DFT results

compound & space group & case & functional & remark & result \\
\hline
double perovskite Ba2LuRuO6 & - & - & DFT (r2SCAN) & - & first moment of the normalized barium partial phonon density of states 101 1/cm; first moment of the normalized lutetium partial phonon density of states 144 1/cm; first moment of the normalized ruthenium partial phonon density of states 271 1/cm; first moment of the normalized oxygen partial phonon density of states 383 1/cm \\
matlockite-type BiOI & - & - & r²SCAN+rVV10 & - & mean onsite force constant of the bismuth atoms 133 N/m; mean onsite force constant of the oxygen atoms 121 N/m; mean onsite force constant of the iodine atoms 51 N/m \\
zirconium tin oxide (Zr3SnO8) & No. 215 & - & DFT (r2SCAN) & - & √⟨u²⟩ per Cartesian component for Zr at 298 K 0.061 Å; √⟨u²⟩ per Cartesian component for Sn at 298 K 0.067 Å; √⟨u²⟩ per Cartesian component for O at 298 K 0.080 Å \\
titanium platinum antimonide (Ti3Pt4Sb4) & No. 121 & - & DFT (r2SCAN) & - & √⟨u²⟩ per Cartesian component for Ti at 0 K 0.040 Å; √⟨u²⟩ per Cartesian component for Pt at 0 K 0.030 Å; √⟨u²⟩ per Cartesian component for Sb at 0 K 0.033 Å \\
zinc tantalum oxide (Zn4Ta2O9) & No. 165 & at T = 300 K & DFT (r2SCAN) & - & phononic part of the thermal conductivity for heat flow along the crystallographic a axis 2.8 W/(m K); lattice thermal conductivity along [010] 2.8 W/(m K); c-axis lattice thermal conductivity 3.1 W/(m K) \\
HfZrTiPd4As4 & No. 6 & - & DFT (r2SCAN) & - & ⟨ω_ph⟩ 156 1/cm; θ_D (from mean phonon frequency) 299 K; largest phonon DOS gap 16 1/cm; zero-point energy (ZPE) 29.0 meV atom⁻¹; isochoric specific heat capacity (298 K) 0.249 J/(g K) \\
silver cadmium gallium sulfide (AgCd2GaS4) & No. 121 & - & r²SCAN + SOC & - & intrinsic Seebeck coefficient at 900 K with DOS scattering -764 μV/K \\
DyPdIn & P-62m & - & DFT (r2SCAN) & - & electron–phonon mass-enhancement parameter λ 0.83; partial λ of the lowest three phonon branches relative to λ_tot 27 %; superconducting critical temperature T_c in the absence of 4f moments 4.3 K; anisotropic superconducting T_c neglecting 4f magnetic moments 5.0 K; superconducting transition temperature from the McMillan equation without 4f moments 4.5 K; Allen–Dynes T_c neglecting 4f magnetic moments 4.7 K \\
Ag2CdSnTe2Se2 & No. 42 & holes in the valence band & r²SCAN + SOC & The undoped crystal's own electrons and holes change the coefficient by 10 μV/K or more up to 10¹⁹ per cm³ at 300 K, up to 10²⁰ at 600 K and up to 10²⁰ at 900 K, and the second set's often at heavier doping and lower temperature too. Those values, of which some even have their sign reversed, hang on the gap, and on giving electrons and holes the same relaxation time. r2SCAN usually makes a gap too narrow. HSE06 gives these bands a gap of 0.35 eV & thermopower at 300 K for a doping level of 1e+18 cm⁻³ 24 μV/K; thermopower at 300 K for a doping level of 1e+19 cm⁻³ 193 μV/K; thermopower at 300 K for a doping level of 1e+20 cm⁻³ 116 μV/K; thermopower at 300 K for a doping level of 1e+21 cm⁻³ 53 μV/K \\
MgTeO4 & Cmmm & at 300 K & DFT (r2SCAN) & - & 3rd-order/2nd-order force ratio in percent for thermal displacements with classical statistics 12; 100 × τ_4ph⁻¹/τ_total⁻¹ for heat-carrying modes 5; percentage contribution of tunneling to thermal conductivity 1 \\
lanthanum ruthenium iodide (La3RuI3) & No. 11 & holes in the valence band & r²SCAN + SOC & The undoped crystal's own electrons and holes change the coefficient by 10 μV/K or more up to 10²⁰ per cm³ at 300 K, up to 10²⁰ at 600 K and up to 10²¹ at 900 K, and the second set's often at heavier doping and lower temperature too. Those values hang on the overlap, and on giving electrons and holes the same relaxation time. r2SCAN can close a real gap. HSE06 gives these bands a gap of 0.14 eV & highest power factor normalised by the relaxation time at 300 K 16 ×10¹⁰ W/(m K² s); highest power factor normalised by the relaxation time at 600 K 16 ×10¹⁰ W/(m K² s); highest power factor normalised by the relaxation time at 900 K 13 ×10¹⁰ W/(m K² s) \\
BaCa2Ag2Sn2 & R-3m & - & PBEsol + SOC & - & electron–phonon mass-enhancement parameter λ 0.13; partial λ of the lowest three phonon branches relative to λ_tot 23 %; SC transition temperature (Tc) 0.00 K; anisotropic T_c 0.00 K; electronic specific heat coefficient γ including electron-phonon enhancement 3.5 mJ/(K² mol of formula units); density of states at the Fermi level for both spins 0.19 per eV per atom \\
FeAsP & No. 31 & at T = 600 K & DFT (r2SCAN) & - & κ_lat 19 W/(m K); isotopically pure lattice thermal conductivity 19 W/(m K); κ_lat (grain size 100 nm) 14 W/(m K); phonon thermal diffusivity 6.6 mm²/s; heat capacity at constant volume (C_v) 2.89 MJ/(m³ K); heat-capacity-weighted relative anharmonic linewidth (% of phonon frequency) 0.60 \\
AgIn3Sb2Te2 & No. 115 & holes in the valence band & r²SCAN + SOC & The undoped crystal's own electrons and holes change the coefficient by 10 μV/K or more up to 10¹⁹ per cm³ at 300 K, up to 10¹⁹ at 600 K and up to 10²⁰ at 900 K, and the second set's often at heavier doping and lower temperature too. Those values, of which some even have their sign reversed, hang on the gap, and on giving electrons and holes the same relaxation time. r2SCAN usually makes a gap too narrow. HSE06 gives these bands a gap of 0.27 eV & thermopower at 300 K for a doping level of 1e+18 cm⁻³ 13 μV/K; thermopower at 300 K for a doping level of 1e+19 cm⁻³ 199 μV/K; thermopower at 300 K for a doping level of 1e+20 cm⁻³ 89 μV/K; thermopower at 300 K for a doping level of 1e+21 cm⁻³ 25 μV/K \\
CuInSeS & No. 9 & negative charge carriers (e⁻) & r²SCAN + SOC & The undoped crystal's own electrons and holes change the coefficient by 10 μV/K or more up to 10¹⁸ per cm³ at 600 K and up to 10¹⁹ at 900 K, and the second set's often at heavier doping and lower temperature too. Those values hang on the gap, and on giving electrons and holes the same relaxation time. r2SCAN usually makes a gap too narrow. HSE06 gives these bands a gap of 1.00 eV & thermopower at 900 K for a doping level of 1e+18 cm⁻³ -108 μV/K; thermopower at 900 K for a doping level of 1e+19 cm⁻³ -128 μV/K; thermopower at 900 K for a doping level of 1e+20 cm⁻³ -69 μV/K \\
CdI2-type VI2 & - & - & r²SCAN+U+rVV10 & - & magnetic moment 0.00 Bohr magnetons per atom \\
K3BAs2 & No. 15 & negative charge carriers (e⁻) & HSE06 + SOC & - & thermopower at 600 K for a doping level of 1e+18 cm⁻³ -630 μV/K; thermopower at 600 K for a doping level of 1e+19 cm⁻³ -433 μV/K; thermopower at 600 K for a doping level of 1e+20 cm⁻³ -246 μV/K; thermopower at 600 K for a doping level of 1e+21 cm⁻³ -84 μV/K \\
barium platinum iridium nitride (Ba2PtIrN2) & No. 47 & - & DFT (r2SCAN) & - & ħΩ_p 4.7 eV; square root of the mean-square Fermi velocity 0.78 ×10⁶ m/s; Allen–Dynes logarithmically averaged phonon energy 22 meV; α²F(ω)/ω-weighted RMS phonon energy 50 meV; λ⟨(ħω)²⟩ 280 meV²; phonon energy at which the cumulative electron-phonon coupling λ(ω) reaches half its total 15 meV \\
SnSi2O6 & No. 15 & holes in the valence band & HSE06 + SOC & - & thermopower at 600 K for a doping level of 1e+18 cm⁻³ 803 μV/K; thermopower at 600 K for a doping level of 1e+19 cm⁻³ 605 μV/K; thermopower at 600 K for a doping level of 1e+20 cm⁻³ 406 μV/K; thermopower at 600 K for a doping level of 1e+21 cm⁻³ 210 μV/K \\
ZrTe4 & P4/mcc & - & r²SCAN+rVV10 & - & √⟨u²⟩ per Cartesian component for Zr at 298 K 0.091 Å; √⟨u²⟩ per Cartesian component for Te at 298 K 0.099 Å \\
CsLiN2H4S2O6 & No. 2 & - & DFT (r2SCAN) & - & isochoric specific heat capacity (298 K) 0.663 J/(g K) \\
ErAs & Fm-3m & - & hybrid DFT (HSE06) & - & intrinsic Seebeck coefficient at 300 K with DOS scattering -4 μV/K; intrinsic Seebeck coefficient at 600 K with DOS scattering -7 μV/K; intrinsic Seebeck coefficient at 900 K with DOS scattering -9 μV/K \\
SrCa3IrO6 & C2 & - & DFT (r2SCAN) & - & mean onsite force constant of the strontium atoms 135 N/m; mean onsite force constant of the calcium atoms 123 N/m; mean onsite force constant of the iridium atoms 625 N/m; mean onsite force constant of the oxygen atoms 154 N/m \\
GdUH2I4 & No. 187 & at T = 300 K & r²SCAN+rVV10 & - & v_median of heat carriers along the axis of smallest κ 1.3 km/s; median lifetime of phonons carrying heat along the worst-conducting direction 88 ps \\